Compound; Symmetry; System; Functional; Remark; Strain-induced change in total energy [meV/atom]; σ (uniaxial, tension positive) [GPa]
CdTeMoO6; P-421m; +1% uniaxial strain along [110]; r2SCAN+rVV10; -; 0.516; 1.192
SrCu2O2; I41/amd; +1.5% [110] uniaxial strain; rigid-ion Morse (force field); doubtful: it relaxed to a cell whose proportions differ from the given one's by over 8%; 0.436; 0.692